First-principles data

Crystal, Symmetry, Method, "Theoretical excess of the least direct gap over the band gap by G0W0, before the exciton [eV]"
InGaTeO₆, "P4₂nm, #102", G0W0@r²SCAN, 0.00
In₂TeO₆, "P321, #150", G0W0@r²SCAN, 0.00